DFT results

monoclinic zirconium(IV) oxide, vacancy-Cl pair ($\mathrm{v_{O}}$–$\mathrm{Cl_{O}}$), charge -2, spin 1/2, on the O site with 4 Zr at a mean 2.21 Å and the O site with 3 Zr at a mean 2.09 Å, about C1 symmetry, nucleus: Zr with 6 O at 2.10 to 2.30 Å, with the most spin
functional: r2SCAN on HSE06 geometries
remark: hardly checked against measurements for such a metal; the orbital term is left out, and may be large; the isotropic part lacks core polarization; in a test radical the isotropic part was over 25% off the all-electron value
axial hyperfine parameter b of ⁹¹Zr (defined by A∥ = a + 2b): 5.59 MHz

monoclinic hafnium zirconate (HfZrO$_4$) (space group No. 7), N at an interstitial site ($\mathrm{N_{i}}$), polar orthorhombic phase, Hf and Zr in alternate (001) planes, charge -2, spin 1/2, about C1 symmetry, nucleus: Zr with 7 O at 2.08 to 2.49 Å and 1 N at 2.27 Å, 2.27 Å from the atom with the most spin
functional: r2SCAN on HSE06 geometries
remark: this charge is never the stable one; the isotropic part lacks core polarization; in a test radical the isotropic part was over 25% off the all-electron value
axial hyperfine parameter b of ⁹¹Zr (defined by A∥ = a + 2b): -1.75 MHz